Simulation summary

cluster of 2 Zn atoms on α-cristobalite SiO₂(101) with 4.9 surface F per nm², lowest-lying isomer found, unreacted with the support by PBEsol (remark: the same calculation in r2SCAN+rVV10 missed its lab check) -> E_b/n relative to isolated adatoms (positive = attractive) 0.06 eV, single-atom removal energy, referenced to an isolated adatom on the surface 0.12 eV, ΔE per atom relative to bulk metal 1.49 eV, binding energy per atom relative to free atoms (positive = bound) 0.09 eV
a 5-atom Ti cluster on Pt(111), lowest form found, unreacted with the surface by r2SCAN+rVV10 (remark: this method missed its lab check; a larger cell may hold a lower, longer shape; the program warned about an electronic state) -> E_b/n relative to isolated adatoms (positive = attractive) -0.87 eV, ΔE per atom relative to bulk metal -0.91 eV, binding energy per atom relative to free atoms (positive = bound) 5.79 eV
4-atom palladium cluster supported on clean CoSi₂(111) with Si-Co-Si trilayer termination, lowest-lying isomer found, unreacted with the support by RPBE (remark: the same calculation in r2SCAN+rVV10 missed its lab check) -> E_b/n relative to isolated adatoms (positive = attractive) -0.37 eV, single-atom removal energy, referenced to an isolated adatom on the surface 0.01 eV, binding energy per atom relative to free atoms (positive = bound) 3.77 eV
Ti_5 cluster on the clean m-HfO₂(1̄11) surface, lowest-lying isomer found, unreacted with the support by rev-vdW-DF2 (remark: the same calculation in r2SCAN+rVV10 missed its lab check; rests on an intact structure that is metastable against reacting with the surface) -> E_b/n relative to isolated adatoms (positive = attractive) 1.25 eV, single-atom removal energy, referenced to an isolated adatom on the surface 1.45 eV, energy required to break up into separate 3- and 2-atom clusters on the surface 1.79 eV
Pd_4 cluster on 1L-MoTe₂, lowest-lying isomer found, unreacted with the support by rev-vdW-DF2 (remark: the same calculation in r2SCAN+rVV10 missed its lab check; rests on an intact structure that is metastable against reacting with the surface) -> E_b/n relative to isolated adatoms (positive = attractive) 0.18 eV, single-atom removal energy, referenced to an isolated adatom on the surface 0.32 eV, ΔE per atom relative to bulk metal 1.32 eV, binding energy per atom relative to free atoms (positive = bound) 2.70 eV, energy required to break up into separate 2- and 2-atom clusters on the surface 0.99 eV
2-atom Co cluster on bare distorted cubic TaN(100), lowest-lying isomer found, unreacted with the support by RPBE (remark: the same calculation in r2SCAN+rVV10 missed its lab check; the intact adatom is only metastable; a soft, vacancy-free slab, unlike the real crystal) -> E_b/n relative to isolated adatoms (positive = attractive) 0.32 eV, single-atom removal energy, referenced to an isolated adatom on the surface 0.63 eV
2-atom Zn cluster on CH₃-terminated Si(111), with one CH₃ per top-layer Si atom, lowest-lying isomer found, unreacted with the support by rev-vdW-DF2 (remark: the same calculation in r2SCAN+rVV10 missed its lab check; a cluster fell apart in this method) -> E_b/n relative to isolated adatoms (positive = attractive) 0.02 eV, single-atom removal energy, referenced to an isolated adatom on the surface 0.04 eV, ΔE per atom relative to bulk metal 0.99 eV, binding energy per atom relative to free atoms (positive = bound) 0.11 eV
cluster of 4 magnesium atoms on the otherwise adsorbate-free (110) face of rutile TiO₂, lowest-lying isomer found, unreacted with the support by HSE06+D3(BJ)//r2SCAN+rVV10 (remark: the same calculation in r2SCAN+rVV10 missed its lab check; the program warned about an electronic state; depends on the slab's thickness) -> E_b/n relative to isolated adatoms (positive = attractive) 0.30 eV
a 4-atom Pt cluster on bare RuAl(110), lowest form found, unreacted with the surface by r2SCAN+rVV10 (remark: this method missed its lab check; a larger cell may hold a lower, longer shape; the program warned about an electronic state; the slab's magnetism may be an artefact) -> E_b/n relative to isolated adatoms (positive = attractive) 0.15 eV, single-atom removal energy, referenced to an isolated adatom on the surface 0.08 eV, ΔE per atom relative to bulk metal 0.12 eV, binding energy per atom relative to free atoms (positive = bound) 5.99 eV, energy required to break up into separate 2- and 2-atom clusters on the surface 0.68 eV
Zn3 adsorbed on clean wurtzite ZnO(101̄0), lowest-lying isomer found, unreacted with the support by r2SCAN+rVV10 (remark: this method missed its lab check; the flat form isn't level) -> E_b/n relative to isolated adatoms (positive = attractive) -0.05 eV, single-atom removal energy, referenced to an isolated adatom on the surface -0.02 eV, ΔE per atom relative to bulk metal 0.65 eV, binding energy per atom relative to free atoms (positive = bound) 1.04 eV
cluster of 3 Mg atoms on the bare TiN(100) surface, lowest-lying isomer found, unreacted with the support by PBEsol (remark: the same calculation in r2SCAN+rVV10 missed its lab check) -> E_b/n relative to isolated adatoms (positive = attractive) 0.45 eV, single-atom removal energy, referenced to an isolated adatom on the surface 0.78 eV, ΔE per atom relative to bulk metal 0.55 eV, binding energy per atom relative to free atoms (positive = bound) 1.16 eV
a 5-atom Mg cluster on bare TiC(100), lowest form found, unreacted with the surface by PBEsol (remark: the same calculation in r2SCAN+rVV10 missed its lab check; a larger cell may hold a lower, longer shape) -> E_b/n relative to isolated adatoms (positive = attractive) 0.61 eV, single-atom removal energy, referenced to an isolated adatom on the surface 0.66 eV, ΔE per atom relative to bulk metal 0.13 eV, binding energy per atom relative to free atoms (positive = bound) 1.59 eV, energy required to break up into separate 3- and 2-atom clusters on the surface 0.92 eV
1T-PtSe₂-monolayer-supported Pt6 cluster, lowest-lying isomer found, unreacted with the support by rev-vdW-DF2 (remark: the same calculation in r2SCAN+rVV10 missed its lab check; rests on an intact structure that is metastable against reacting with the surface) -> E_b/n relative to isolated adatoms (positive = attractive) 1.04 eV, single-atom removal energy, referenced to an isolated adatom on the surface 1.61 eV, ΔE per atom relative to bulk metal 1.64 eV, energy required to break up into separate 4- and 2-atom clusters on the surface 2.44 eV, energy required to break up into separate 3- and 3-atom clusters on the surface 2.82 eV
supported Mg_3 cluster on bare WC(0001), W-terminated, lowest-lying isomer found, unreacted with the support by r2SCAN+rVV10 (remark: this method missed its lab check; a much lower form may have been missed; the program warned about an electronic state; the heaped form may be barely stable, or a saddle) -> E_b/n relative to isolated adatoms (positive = attractive) 0.16 eV, single-atom removal energy, referenced to an isolated adatom on the surface 0.31 eV, ΔE per atom relative to bulk metal -0.33 eV, binding energy per atom relative to free atoms (positive = bound) 2.14 eV